Calculated properties

Calculations on an O atom (bonded to 2 In and 1 Ga at 1.87 to 2.20 Å) in a-InGaZnO4 obtained at a quenching rate of 270 K ps⁻¹ (sample 2, generated by quenching, no defect introduced) with LAK on r2SCAN geometries (remark: such values missed their lab check; a learned potential made the glass) yield a C_Q(¹⁷O) of 5.53 MHz. Calculations on the reaction Al(CH3)* → Al* + CH3* on Al/Sc-terminated Al3Sc(111) precovered with 13.8 Al per nm² (surface cell area 1.16 nm²) with RPBE//rev-vdW-DF2 (remark: this method puts whole depositions too far uphill) yield a ΔE_rxn (species adsorbed separately) of 0.60 eV. Calculations on an isolated pair of neutral K and Br atoms (lowest electronic state found) with scalar-relativistic r2SCAN yield a gap from the lowest to the next electron configuration found with the atoms 0.45 Å apart of 0.18 eV, a gap from the lowest to the next electron configuration found with the atoms 0.5 Å apart of 0.04 eV, a gap from the lowest to the next electron configuration found with the atoms 0.6 Å apart of 0.04 eV, a gap from the lowest to the next electron configuration found with the atoms 0.7 Å apart of 0.93 eV, a gap from the lowest to the next electron configuration found with the atoms 0.8 Å apart of 0.80 eV and a gap from the lowest to the next electron configuration found with the atoms 0.9 Å apart of 0.65 eV. With ωB97M-V//ωB97X-D3(BJ), we obtain for gaseous Hf(OiPr)4 (name: tetraisopropoxohafnium) an O 2p weight in the hole orbital created by vertical ionization of 74 %, a C 2p weight in the hole orbital created by vertical ionization of 14 %, a H 1s weight in the hole orbital created by vertical ionization of 10 % and an RMS radius of the orbital vacated by vertical ionization of 2.5 angstrom. Calculations on SiH2Cl2/C54-TiSi2(001), clean surface (non-dissociative adsorption, θ = 0.64 nm⁻²) with r2SCAN+rVV10 (remark: the thin slab distorts; the surface is metastable, as it has a lower form; at best metastable, as a reacted form is lower in r2SCAN+rVV10) yield a shortest bond from adsorbate Si to surface Si of 2.58 angstrom, a minimum Si-Ti distance between adsorbate Si and surface Ti of 2.57 angstrom, a minimum H-Ti distance between adsorbate H and surface Ti of 1.85 angstrom, a largest Si-H bond length change upon adsorption of 0.223 angstrom and a largest Si-Cl bond length change upon adsorption of 0.073 angstrom. With PBE0-D3(BJ)//ωB97X-D3(BJ), we obtain for the gas-phase dissociative electron attachment e⁻ + AsHEt → AsEt⁻ + H (remark: not checked against measurements) a thermodynamic threshold (T = 0 K) of 2.09 eV. With PBE0-D3(BJ)/SMD//B3LYP-D4, we obtain for the aqueous cleavage of the Si-Si bond of Si(OH)3-SiH3 (a cluster model of silicon) by water (3 further explicit waters, in pure water, associative path) (remark: this method missed its lab check) a Gibbs free energy change from the separated reactants to the product complex at 25 °C of -85.1 kJ/mol. Calculations on an Au-on-Ga substitution (Au_Ga) in β-Ga2O3 (4i Wyckoff site, 6 O neighbours, mean distance 2.00 Å) with DD-RSH-CAM yield a r_min(Au–O), charge state q = -1 of 2.09 angstrom, a Δr(Au) from the lattice site, q = -1 of 0.04 angstrom, a r_min(Au–O), charge state q = -2 of 2.03 angstrom and a Δr(Au) from the lattice site, q = -2 of 1.03 angstrom.